First-principles data

Task: estimate the G0W0 from r²SCAN, before the exciton result for As<sub>2</sub>Cl<sub>5</sub> [P-1].
Answer: calculated band gap by G0W0, before the exciton 4.17 eV

Task: estimate the G0W0 from r²SCAN, before the exciton result for (Se<sub>4</sub>)(SO<sub>3</sub>F)<sub>2</sub> [P-1].
Answer: calculated band gap by G0W0, before the exciton 2.81 eV

Task: estimate the G0W0 from r²SCAN, before the exciton result for HfO2 [C2/m].
Answer: calculated band gap by G0W0, before the exciton 6.48 eV

Q: What does G0W0 from r²SCAN, before the exciton give for ZnThF<sub>6</sub> [R-3m]?
A: The calculated band gap by G0W0, before the exciton is 9.57 eV.

Task: estimate the G0W0 from r²SCAN, before the exciton result for ordered Ga<sub>0.5</sub>Al<sub>0.5</sub>P [P6<sub>3</sub>mc].
Answer: calculated band gap by G0W0, before the exciton 2.73 eV

Q: What does G0W0 from r²SCAN, before the exciton give for Ga<sub>2</sub>AlP<sub>3</sub> [P6<sub>3</sub>mc]?
A: The calculated band gap by G0W0, before the exciton is 2.66 eV.

Task: estimate the G0W0 from r²SCAN, before the exciton result for K2NaAlH2F4 [I4/mmm].
Answer: calculated band gap by G0W0, before the exciton 9.97 eV

Q: What does G0W0 from r²SCAN, before the exciton give for BaBe(CN2)2 [Pnma]?
A: The calculated band gap by G0W0, before the exciton is 6.27 eV.

Q: What does G0W0 from r²SCAN, before the exciton give for CaHgTi<sub>2</sub>O<sub>6</sub> [I-42m]?
A: The calculated band gap by G0W0, before the exciton is 2.69 eV.

Q: What does G0W0 from r²SCAN, before the exciton give for GeNbCl<sub>5</sub>F<sub>3</sub> [P-1]?
A: The calculated band gap by G0W0, before the exciton is 3.64 eV.

Task: estimate the G0W0 from r²SCAN, before the exciton result for Tl2Ta4O11 [C2/c].
Answer: calculated band gap by G0W0, before the exciton 3.79 eV

Q: What does G0W0 from r²SCAN, before the exciton give for MgZnAl<sub>2</sub>Sb<sub>2</sub>Te<sub>2</sub> [P2<sub>1</sub>]?
A: The calculated band gap by G0W0, before the exciton is 2.48 eV.